Calculated properties

AsP3 (R3, No. 146) by PET-OMat-S (machine-learned potential) => bulk modulus K 38 GPa
FePtNi2 (I-4m2, No. 119) by DFT-PBEsol => bulk modulus K 231 GPa
FrOsF6 (R-3) by DFT-PBEsol => bulk modulus K 8 GPa
Li4SiGeS6 (Cm, No. 8) by DFT-PBEsol => bulk modulus K 40 GPa
SrMg3ZnO5 (Cm, No. 8) by MACE-MPA-0 (machine-learned potential) => bulk modulus K 88 GPa
Ga2TeSe4 (I4/m) by hybrid DFT (HSE06) => bulk modulus K 15 GPa
Sc2PdAg (Fm-3m, No. 225) by PET-OMAD-S (machine-learned potential) => bulk modulus K 101 GPa
Cs2SrMgBr6 (Fm-3m, No. 225) by DFT-PBEsol => bulk modulus K 23 GPa
Sc5RhAg4 (P4/mmm, No. 123) by MACE-MPA-0 (machine-learned potential) => bulk modulus K 76 GPa
Au6Ag2Zn3 (C2/m, No. 12) by PET-OMat-S (machine-learned potential) => bulk modulus K 111 GPa
Ru2Ni2Cu3 (R3m, No. 160) by PET-OMat-S (machine-learned potential) => bulk modulus K 191 GPa
Mn2Ga2AlIn (Amm2, No. 38) by MACE-MPA-0 (machine-learned potential) => bulk modulus K 75 GPa